Simulation summary

r2SCAN+rVV10 predicts that a parallel bilayer of H-WTe2 on SnS2 sliding from AbC AbA to AbC BcB stacking (stacking listed bottom to top, anions in uppercase, layers strained to a common in-plane lattice constant) (remark: not checked against measurements; rough, as the gap is nearly or fully closed) has a change in the potential step ΔV = V(vacuum above) − V(vacuum below) of 34.3 mV, a 2D switchable OOP polarization (half the absolute change in dipole moment per area) of 0.152 pC/m, an interlayer binding energy (in AbC BcB stacking) of 19.08 meV/Å², a sliding barrier (out of AbC BcB stacking) of 24.28 meV per unit cell, a sliding barrier per area (out of AbC BcB stacking) of 2.170 meV/Å² and a sliding barrier (out of AbC AbA stacking) of 11.44 meV per unit cell. G0W0@ωB97X-D3(BJ)//ωB97X-D3(BJ) predicts that gaseous CHF2CH2 (name: 2,2-difluoroethyl radical) (remark: not checked against measurements) has a binding energy of occupied level 13 counted down from the HOMO, degenerate levels counted once of 25.5 eV, a binding energy of occupied level 14 counted down from the HOMO, degenerate levels counted once of 37.3 eV and a binding energy of occupied level 15 counted down from the HOMO, degenerate levels counted once of 39.0 eV. DFT-r2SCAN predicts that a Ga atom (bonded to 5 O; 3.70 Å from the defect) at interstitial H (charge -1; as a hydroxyl; nearest metals In at 2.5 Å, In at 2.5 Å, Zn at 2.5 Å, In at 2.8 Å and In at 3.0 Å) in amorphous In-Ga-Zn oxide (In:Ga:Zn = 4:1:1) (remark: not checked against measurements; a learned potential made the glass; metals trap two of the electrons, and in HSE06 such forms are almost never as stable as charge +1; includes a lasting rearrangement of the glass; without the cell's charged background, about 0.2 eV higher per unit of positive charge; with the core hole its sign may differ) has an initial-state Ga 1s binding energy relative to the average for gallium in the defect-free film of -0.16 eV and an initial-state Ga 1s core-level binding energy shift relative to the same atom in the defect-free structure of 0.12 eV. rev-vdW-DF2 gives an ordered monolayer of the sulfonic acid C4H10O3S (R-SO3H → RSO3* + ½ H2, R = butyl) on Ta(110) (clean surface) (3.72 molecules/nm², 2 per cell) (remark: this kind of calculation missed its lab check) a molecular layer thickness, taken as the vertical distance from the uncoated surface's top atom to the layer's top atom, H not counted of 6.1 Å. ωB97M-V/SMD//B3LYP-D4 predicts that the intermediate in the aqueous cleavage of the Si-H bond of SiH(GeH3)(OH)-H (a cluster model of SiGe) by water (3 further explicit waters, in pure water, associative path; at this point: adduct) has a WBI(Si–H_leaving) of 0.85, a central Si atomic charge (IAO) of 1.12 e and a leaving H atom charge (IAO) of -0.21 e. ωB97M-V/C-PCM//B3LYP-D4 with no outer waters predicts that ligand exchange between [Ge(C2H3O2)(OH)5]²⁻ and C2H4O2 in water (yielding [Ge(C2H3O2)2(OH)4]²⁻ + H2O) (ligand, in any protonation state: acetate) (remark: not checked against measurements, and ωB97M-V/SMD's mean absolute error on binding constants is 9.3 log units) has a log K at 25 °C of 4.7. DD-PBE0 gives F on O's site in amorphous In-Ga-Zn oxide (In:Ga:Zn = 2:1:1) (remark: a learned potential made the glass; not checked against measurements) a standard deviation over sites of the Fermi level, counted upwards from the conduction band minimum, at which the ion takes two electrons and parts into a neutral O vacancy and a distant ion (charge +1) of 0.11 eV. harmonic transition-state theory on optB88-vdW//rev-vdW-DF2 gives IrF6* dissociation to IrF5* + F* on CH3/Ir(211) with 6.4 CH3 species/nm² (simulation cell of 1.09 nm² in the surface plane) (remark: the same calculation in rev-vdW-DF2 missed its lab check on clean surfaces' barriers; may be too fast, as any rise to the separated fragments isn't counted) a log10 k_fwd (s⁻¹) at 200 °C of 9.1, a log10 k_fwd (s⁻¹) at 300 °C of 9.7, a log10 k_fwd (s⁻¹) at 400 °C of 10.2 and a log10 γ (reaction probability per gas-phase collision with the surface, no blocking by the layer, 300 °C) of 0.0. DFT-r2SCAN gives scandium trialuminide in Pm-3m (L1_2 structure, at 4 GPa hydrostatic pressure, uniaxial tension along [111], other stresses relaxed, stress and strain measured from the pressurized state) (remark: past the first instability in r2SCAN) a lowest normal-mode frequency of a small supercell at tensile strain ε = 17.5% (centre-of-mass translations omitted, negative for an unstable mode) of -0.89 THz. r2SCAN on r2SCAN+rVV10 geometries gives a surface Al atom (bonded to 6 Al, and to F of the adsorbate; 0.3 Å above the adsorbate-free surface's top heavy atom) beside reacted SF6 (split into F3S (with no bond to the surface) and 3 × F (on Al)) on bare Al(111) (coverage 0.91 per nm²) (remark: other products may be lower) a Bader effective charge of aluminum in the ground state of 1.02 e and a Bader atomic charge q(Al) in the core-hole final state, hole charge counted of -0.21 e. DD-r2SCAN gives F on O's site next to N on O's site in HfSiO4 in I41/amd (in its lowest form at each charge) (remark: the pair may not be bound; not checked against measurements) a relaxation volume of the defect with charge +2, electron chemical potential at the VBM of 3.2 Å^3, a relaxation volume for q = +2, EF at the CBM of 11.0 Å^3, a strain derivative of the defect formation energy, dE_f/dε, for biaxial tension in the (001) plane, q = +2, EF at the VBM of -1 meV/%, a strain derivative of the defect formation energy for uniaxial stress along [100] (tensile strain positive), charge state +2, EF at the VBM, minimum over defect orientations of -7 meV/% and a formation energy change per unit tensile strain under [100] uniaxial stress, highest value over orientations, q = +2, EF at the valence band maximum of 6 meV/%. DFT-r2SCAN predicts that an O atom (bonded to 1 In, 2 Ga and 1 Zn; 2.62 Å from the defect) at interstitial H (charge +1; as a hydroxyl; nearest metals Ga at 2.3 Å, In at 2.5 Å, Zn at 2.5 Å, In at 2.8 Å and In at 3.4 Å) in amorphous InGaZnO4 (remark: such values missed their lab check; a learned potential made the glass; includes a lasting rearrangement of the glass) has a NQCC C_Q for ¹⁷O of -4.01 MHz and a quadrupole asymmetry parameter η of 0.21. harmonic transition-state theory on r2SCAN+rVV10//rev-vdW-DF2 predicts that the reaction Cu(iPr-amd)* → Cu* + iPr-amd* on Al/Cu-terminated θ-CuAl2(101) (iPr-amd: N,N'-diisopropylacetamidinate) (remark: the same calculation in rev-vdW-DF2 missed its lab check on barriers; the saddle has no imaginary mode on a rigid slab) has a log10 k_fwd (s⁻¹) at 200 °C of 6.4, a log10 k_fwd (s⁻¹) at 300 °C of 7.5, a log10 k_fwd (s⁻¹) at 400 °C of 8.3, a log₁₀(k_−1/s⁻¹), reverse step, per site with θ = 1 for each reacting adsorbate, T = 300 °C of 7.1 and a log10 of the reaction probability per gas-surface collision at 300 °C of 0.0. RPBE on r2SCAN geometries predicts that Bi impurity in ditungsten carbide in P-31m (chemical potentials bounded by the elemental phases or spontaneous vacancy formation, competing compounds not considered) (remark: the same calculation in r2SCAN missed its lab check; this route is in doubt) has a W-rich equilibrium activation enthalpy of diffusion via V_W, with its most stable site as the zero of energy of 3.35 eV and an equilibrium activation energy Q for diffusion via W vacancies in the C-rich limit, measured from its lowest-energy site of 3.30 eV. one-shot HSE06 on r2SCAN+rVV10 orbitals and geometries predicts that a substrate-free ZrO2 film with a thickness of 6 cation layers, cut parallel to the (010) plane of the polar Pca21 crystal (polar axis: c, adsorbed HF: 2 per face, cell area: 27 Å²) (remark: not checked against measurements; sensitive to the arrangement of H; the k-mesh can miss a band edge) has a mean IE of the two faces of 8.72 eV and an E_vac − E_CBM averaged over both faces of 2.98 eV. B2GP-PLYP-D3(BJ)//ωB97X-D3(BJ) gives the gas-phase dissociative electron attachment e⁻ + ZrCl3(hfac) → ZrCl2(hfac) + Cl⁻ (hfac: hexafluoroacetylacetonato) (remark: not checked against measurements) a minimum energy thermochemically required for the reaction at 0 K of 0.25 eV. PBEsol ΔSCF on r2SCAN geometries gives Ti on Hf's site next to Zr on Hf's site in monoclinic HfO2 in P21/c (charge 0, atom: Zr with 7 O at 2.05 to 2.26 Å, part of the defect) (remark: such values missed their lab check, which had only other elements) a Zr 3d core-level shift with respect to Zr_Hf in the 0 charge state of 0.05 eV. RPBE at r2SCAN's lattice predicts that C on N's site next to S on N's site in wurtzite AlN in P63mc (charge +1, Cs symmetry, local vibrational mode: the only one, in a phonon gap) (remark: its lab check passed, but had no case like this) has a harmonic wavenumber of 591 cm⁻¹. optB88-vdW//rev-vdW-DF2 gives Al(N(CH3)2)3 adsorbed on Al-terminated RuAl(100) precovered with 5.0 Cl per nm² (1.61 nm² cell) (remark: the same calculation in rev-vdW-DF2 missed its lab check on clean surfaces; it binds differently on the clean surface) an adsorption energy relative to that on the clean surface (positive = destabilized) of -0.58 eV. TASK on r2SCAN geometries predicts that MgZnO2 (Pmc21) with Si on 12.5% of the Zn sites (2.6×10²¹ cm⁻³) (ordered alloy, periodic array of neutral dopants, at the undoped r2SCAN lattice, site symmetry m, no spin-orbit coupling) (remark: not checked against measurements; the host is distorted throughout the cell; the valence band edge is ill-defined) has a doping-induced shift of the lowest VBM-derived level of -0.519 eV, a share of the valence-band-edge spectral weight in the lowest split level of 8 %, an Ev(doped) − Ev(undoped) for the second-lowest sublevel of the split edge of -0.453 eV, a spectral weight of the second-lowest sublevel of the split valence band edge of 11 %, a third-lowest valence band edge sublevel shift on doping of -0.035 eV and a spectral weight of the third-lowest level into which the valence band edge splits of 45 %. RPBE//r2SCAN+rVV10 gives the reaction O-H* + (O)2Ti(NMe2)2* → (O)3Ti(NMe2)* + HNMe2 (later ligand exchange; following O-H* + Ti(NMe2)4 → O-Ti(NMe2)3* + HNMe2 and then O-H* + O-Ti(NMe2)3* → (O)2Ti(NMe2)2* + HNMe2; the grafted Ti is bonded to two O of the surface) on hydroxylated anatase TiO2(001) with 4.7×10¹⁴ cm⁻² terminal OH groups (1.28 nm² slab cell) (remark: r2SCAN+rVV10 missed its lab check on barriers; a lower path may exist; other bonds change too; the proton has already passed before the step; the starting fragment isn't quite the equation's) an Eb,rev referenced to the adsorbed products of 1.10 eV and an overall activation energy, largest rise from any state to a later one, with desorption included of 0.77 eV. PBEsol ΔSCF on HSE06+D3(BJ) geometries predicts that an S atom (bonded to 3 Mo at 2.35 to 2.36 Å; 3.1 Å from the defect's centre; 1.5 Å into the monolayer MoS2 from the other interface) at an S vacancy (charge 0; 1.6 Å into the monolayer MoS2 from the interface) in a stack of single-layer MoS2 with an amorphous Al2O3 overlayer (remark: atoms' shifts narrowly missed their lab check; one small model of the interface) has a defect-induced shift in the S 2p binding energy of the same atom of -0.05 eV, an initial-state contribution to the S 2p core-level shift relative to the same atom without the defect of -0.10 eV and a S 2p ΔBE, final-state part (with defect minus without, same atom) of 0.05 eV. RPBE predicts that a single Mn adatom on Pd(100) (remark: the same calculation in r2SCAN+rVV10 missed its lab check on barriers; the slab's magnetism may be an artefact) has a minimum activation energy for surface diffusion by hopping of 0.729 eV and an Ea (exchange mechanism, adatom with surface atom) of 0.631 eV. PBEsol on HSE06 geometries gives an aluminum–aluminum defect pair (Al_Hf–Al_Zr) in HZO in Pc (polar orthorhombic phase, Hf and Zr in alternate (001) planes, charge -1, spin 1/2, about C1 symmetry, nucleus: Zr with 7 O at 2.01 to 2.40 Å, 2.4 Å from the atom with the most spin) (remark: this charge is never the stable one; the isotropic part is numerically unsure by about 3 MHz; the isotropic part lacks core polarization) an isotropic hyperfine parameter a for zirconium-91 of 4.05 MHz.